Crystal & Case & Theory & Remark & Adsorption energy (negative if bound) [eV] \\
\hline
PH3 adsorbed on Si(111), with one CH3 on each top Si atom & coverage 0.87 per nm², intact & RPBE-D3//r2SCAN+rVV10 & not checked against measurements & -0.14 \\